Task: estimate the DFT-r2SCAN result for a Zn atom (bonded to 4 O; 3.02 Å from the defect) at an O vacancy holding one H (charge +1; as H on metal; the missing O was bonded to 3 Ga; nearest metals Ga at 1.8 Å, Ga at 1.9 Å, Ga at 2.5 Å, Zn at 3.4 Å and Zn at 3.6 Å) in amorphous oxide of Ga and Zn in the atomic ratio 1:2 (remark: not checked against measurements; a learned potential made the glass; includes a lasting rearrangement of the glass; without the cell's charged background, about 0.2 eV higher per unit of positive charge; with the core hole its sign may differ).
Answer: Zn 1s binding energy shift without final-state effects, relative to the Zn average in the defect-free film -0.08 eV and initial-state Zn 1s core-level binding energy shift relative to the same atom in the defect-free structure -0.09 eV

Task: estimate the HSE06 on r2SCAN geometries result for an extra silver atom in porous organosilicate glass (SiCOH) with a 2:3 methyl-to-Si ratio (mean over the most stable site of each cell) (remark: not checked against measurements; the glass is a bond-switching model).
Answer: donor level (+/0) above Ev 4.21 eV and acceptor level (0/-) above Ev 5.51 eV

Task: estimate the DFT-HSE06 result for Zr-site Cu (Cu_Zr) in zircon (ZrSiO4) (remark: this method missed its lab check on levels).
Answer: ZPL energy for hole capture by the -3 charge state 4.95 eV, Franck–Condon relaxation energy on hole trapping by the -3 charge state 1.01 eV, mean phonon energy of the q → q + 1 hole-capture transition with q = -3 78 meV, Huang–Rhys factor (lower bound) for hole capture in the -3 charge state 12.9, classical NMP hole-capture barrier (initial charge state -3) 3.86 eV and emission maximum assuming radiative hole capture by a center of charge -3 3.94 eV

Task: estimate the rev-vdW-DF2 result for a bilayer of α-In2Se3-type In2Te3 (fourfold side down) in AbBcA CbBaC stacking (stacking order: bottom → top, anions: uppercase) (remark: not checked against measurements; rough, as the gap is nearly or fully closed; a layer's own planes slip at some shifts, so it may keep its form only by symmetry).
Answer: energy of the valence band top measured from the vacuum level above -5.636 eV and EC − E_vac,top -5.619 eV

Task: estimate the r2SCAN ΔSCF result for the Ti–La complex (Ti_Hf–La_Zr) in ordered Hf0.5Zr0.5O2 in Pc, no. 7 (polar orthorhombic phase, Hf and Zr in alternate (001) planes, charge -1, atom: O with 2 Hf at 2.10 to 2.23 Å, 1 Zr at 2.17 Å and 1 La at 2.44 Å, 2.4 Å from the defect) (remark: such values missed their lab check).
Answer: O 1s BE shift referenced to the same crystallographic site in the pristine host -0.46 eV, ΔEB(O 1s) relative to the perfect-crystal O site average -0.24 eV, initial-state contribution to the O 1s core-level shift relative to the same site in the perfect crystal -0.44 eV and final-state term of the O 1s CLS (referenced to the equivalent site in the defect-free bulk) -0.02 eV

Q: What does r2SCAN + T-matrix and Boltzmann transport give for the N interstitial (N_i) in beta-silicon carbide (q = +1, 2S = 2, no scattering by free electrons or holes) (remark: this method missed its lab check on dopants that give free carriers; the defect's scattering is probably a little low; leaves out scattering by the defect's spin or reorientation; may not be converged in the phonon mesh)?
A: The lattice thermal conductivity at 300 K for a defect concentration of 1 × 10¹⁷ cm⁻³ is 504 W/m·K, the κph (T = 300 K, n_def = 1 × 10¹⁸ cm⁻³) is 496 W/m·K, the phonon contribution to the thermal conductivity at 300 K with 1 × 10¹⁹ defects per cm³ is 439 W/m·K, the lattice thermal conductivity (LTC) with 1 × 10^20 defects/cm^3 at T = 300 K is 275 W/m·K and the κL at 300 K with 1 × 10²¹ defects/cm³ is 129 W/m·K.

Task: estimate the DFT (LDA) result for Gd-doped antipolar orthorhombic Pbca HfO2 with 12.5% Gd on the cation sites and 3.12% charge-compensating O vacancies on the O sites (εxx = εyy = -2% referred to the polar phase's (111) plane, this phase's own lowest-energy orientation, one SQS realization, Hf28Gd4O62) (remark: not checked against measurements; 4f levels left out).
Answer: calculated VBM–CBM gap (counting any defect levels) 3.98 eV

Q: What does HSE06 on r2SCAN geometries give for an H atom (neighbours Ga at 1.55 Å (which has 4 O); nearest O at 2.74 and 2.83 Å) at an O vacancy holding one H (charge +1; as H on metal; the missing O was bonded to 2 In and 1 Ga; nearest metals Ga at 1.9 Å, In at 2.7 Å, Ga at 3.0 Å, Ga at 3.2 Å and In at 3.2 Å) in amorphous oxide of In and Ga in the atomic ratio 1:2 (remark: such values missed their lab check, which had only other elements; a learned potential made the glass)?
A: The quadrupolar coupling C_Q(²H) is 0.077 MHz and the quadrupolar asymmetry is 0.02.

Task: estimate the r2SCAN + T-matrix and Boltzmann transport result for the Fe interstitial (Fe_i) in zinc selenide (ZnSe) (q = +1, S = 3/2, without phonon–carrier scattering, n_def = 1×10²⁰ cm⁻³) (remark: this method missed its lab check on dopants that give free carriers; the defect's scattering is probably a little low; leaves out scattering by the defect's spin or reorientation).
Answer: mean phonon scattering rate at 0.5 THz due solely to defect-induced IFC changes 0.063 ns⁻¹, mean phonon scattering rate at 1 THz due solely to defect-induced IFC changes 1.9 ns⁻¹, mean phonon scattering rate at 1.5 THz due solely to defect-induced IFC changes 26 ns⁻¹, mean phonon scattering rate at 2 THz due solely to defect-induced IFC changes 44 ns⁻¹ and mean phonon scattering rate at 3 THz due solely to defect-induced IFC changes 41 ns⁻¹

Task: estimate the DFT-HSE06 result for Ag on Zn's site next to In on Zn's site in wurtzite ZnO in P63mc (charge +1, spin 1/2, about C1 symmetry, nucleus: Ag with 4 O at 2.06 to 2.38 Å, part of the defect and with the most spin) (remark: transition-metal guests' couplings missed their lab check; the orbital term is left out, and may be large).
Answer: principal ¹⁰⁷Ag hyperfine coupling constant of smallest magnitude 8.56 MHz, intermediate-magnitude principal value of the ¹⁰⁷Ag hyperfine tensor 46.9 MHz, largest-magnitude principal value of the ¹⁰⁷Ag hyperfine tensor 106 MHz and A_iso,cp(¹⁰⁷Ag) 16.3 MHz

Task: estimate the RPBE on rescaled r2SCAN geometries result for a free-standing 3.89 nm thick (010) film of hafnium disilicide (HfSi2) in Cmcm, no. 63 (26-atomic-layer slab, Si-terminated on both sides, unrelaxed spacing of 2.10 Å to the subsurface Hf layer) (remark: not checked against measurements).
Answer: formation energy per atom relative to the bulk compound at 0 K (chemical potential of excess atoms taken from silicon in the diamond structure) 0.085 eV/atom and excess energy per unit nominal surface area at 0 K with diamond-structure silicon as the reference for surplus atoms 1.61 J/m²

Task: estimate the HSE06-D3(BJ) on r2SCAN+rVV10 geometries result for a parallel bilayer of GaSe-type AlSe on HfSe2 midway between AbC AbbA and AbC BccB stacking (registry given bottom first, anions in caps, strained to a shared lattice constant a) (remark: not checked against measurements).
Answer: ΔV (top vacuum − bottom vacuum) 40.4 mV